[HSE06 on r²SCAN geometries] amorphous multicomponent oxide with In, Ga and Zn cations in a mole ratio of 5:1:6, O vacancy holding one H (charge 0; as H on metal; the missing O was bonded to 2 In and 2 Zn; nearest metals In at 1.8 Å, In at 2.0 Å, In at 2.5 Å, Zn at 2.5 Å and Zn at 2.8 Å) (remark: not checked against measurements; a learned potential made the glass; it may ionize in a larger cell; this form is never the stable one in HSE06): standard deviation of the whole ESR pattern from In, Ga and H hyperfine splittings = 305.6 mT, standard deviation of the whole ESR pattern from In, Ga and H hyperfine splittings (without the nucleus that adds most) = 86.2 mT, participation ratio of the spin (as a share of a cell of about 160 atoms) = 0.058
[transition-state theory on r²SCAN+rVV10] clean Ru(0001) surface, reaction RuCp2 → C10H9Ru* + H* (by C-H scission; RuCp2 = bis(cyclopentadienyl)ruthenium) at a full inhibitor layer of acetic acid (bound by AcOH → C2H3O2* + ½ H2; 7.6 per nm²), 1.57 nm² cell, gas at 10 Pa (remark: not checked against measurements; from a constrained structure, not a true saddle; the inhibitors move aside, over an unknown barrier; with estimated vibrations): log10 of the prefactor of the reaction from the adsorbed state in s⁻¹ (250 °C) = 12.1, log10 of the rate constant of the reaction from the adsorbed state in s⁻¹ (250 °C) = -46.7
[rev-vdW-DF2//r²SCAN+rVV10] a-SiO₂ slab with 4.1 surface OH per nm², reaction O-H* + Ru(acac)3 → O-Ru(acac)2* + Hacac (Ru(acac)3 = tris(acetylacetonato)ruthenium) at a full inhibitor layer of bis(dimethylamino)dimethylsilane (bound by SiMe2(NMe2)2 + H* → SiC4H12N* + C2H7N; 2.1 per nm²), 1.45 nm² cell (remark: not checked against measurements; crowded by its periodic images; one patch of a glass that a learned potential made; the slab has a lower form): activation barrier (from the adsorbed state) = 3.39 eV
[optB88-vdW//rev-vdW-DF2] surface reaction C₂H₄(ads) + O(ads) → CH₂CH(ads) + OH(ads) on Mo(110) (remark: the same calculation in rev-vdW-DF2 missed its lab check): activation barrier from the separately adsorbed reactants = 1.50 eV
[r²SCAN+rVV10] ClF₃ on am-InGaZnO₄ with a surface OH concentration of 6.9×10¹⁴ cm⁻², coverage 0.86 per nm², intact (remark: not checked against measurements; one small patch, and a learned potential made the glass; the surface is metastable, as it has a lower form; at best metastable, as a reacted form is lower in r2SCAN+rVV10): adsorption energy (negative if bound) = -1.28 eV
[LDA on r²SCAN+rVV10 geometries] substrate-free ZrO₂ film with a thickness of 5 cation layers, cut parallel to the (001) plane of the polar Pca21 crystal, polar axis c, bare, faces named by its polarization as cut (remark: not checked against measurements; the film left that phase as it relaxed, and what it became depends on the search): excess energy per surface area (mean of both faces, relative to the crystal) = 2.020 J/m², energy relative to the bulk monoclinic (P21/c) phase = 713.3 meV per cation, vacuum level at the polarization's positive face minus that at its negative face = -0.21 eV
[PBEsol + Kubo-Greenwood] Rh [Fm-3m], randomly placed interstitial O atoms, 5.8 per 100 lattice sites, atoms at rest, averaged over directions (remark: not checked against measurements): residual resistivity = 22.2 μΩ cm, residual resistivity per defect concentration = 3.8 μΩ cm per % of sites
[ωB97M-V//ωB97X-D3(BJ)] the gas-phase dissociative electron attachment e⁻ + nBuOH → CH3CH2CH2CHOH + H⁻, parent molecule: 1-butanol (remark: not checked against measurements): thermochemical threshold energy at 0 K = 3.23 eV
[r²SCAN+rVV10//rev-vdW-DF2] reaction (Cp)* → cyclo[CCHCHCHCH]* + H* on Si-terminated CoSi2(111) precovered with 2.0 Co(Cp) per nm², 1.49 nm² cell (remark: the same calculation in rev-vdW-DF2 missed its lab check on clean surfaces' barriers): activation barrier from the adsorbed reactant = 0.32 eV, reverse activation barrier from the separately adsorbed products = 0.77 eV
[HSE06-D3(BJ)//r²SCAN+rVV10] otherwise H-covered 4H-SiC(000-1) with bilayer steps, reaction SiH3* + H* → SiH2* + H2(g) (elimination from an adsorbed fragment; the group's H leaves with the other site's H, and its Si atom bonds to that site) at an atom of a step's edge and a top atom bonded to it (Si-SiH3 and C-H), 2.62 nm² cell (remark: not checked against measurements): activation barrier = 3.83 eV, reverse barrier (from the adsorbed products) = 1.73 eV
[r²SCAN molecular dynamics] (2×1)-reconstructed silicon (100) surface with one chlorine atom bonded to each dimer atom, one impact of a neutral 15 eV Ar atom, incident along the normal, aimed at a point 0.1 Å from the middle of the widest gap between the top atoms, on a line that passes 1.90 Å from Si 1.2 Å below the top and 0.15 Å from Si 2.5 Å below the top, slab at 0 K (remark: not checked against measurements; one trajectory, not a mean): number of the slab's bonds left broken (between the atoms that remain, after relaxing) = 2, number of new bonds in the slab (between the atoms that remain, after relaxing) = 0.00
[HSE06 ΔSCF on r²SCAN+rVV10 geometries] hydroxylated monoclinic HfO2(-111), with 2.3 terminal OH and 2.3 bridging OH per nm², surface O atom (bonded to 3 Hf, and to Hf of the adsorbate; 1.3 Å below the adsorbate-free surface's top heavy atom) beside the adsorbed product of the step O-Hf(NMe2)3* + H2O → O-Hf(NMe2)2(OH)* + HNMe2 (earlier: Hf(NMe2)4 binds at O-H and loses NMe2 as HNMe2), coverage 0.76 per nm² (remark: its lab check passed, but had no case like this; the product may have lower forms): core-level O 1s binding energy (from the vacuum level of the adsorbate-free surface, calibrated to one measured line) = 535.26 eV, core-level O 1s binding-energy shift (relative to the substrate's own line) = 0.07 eV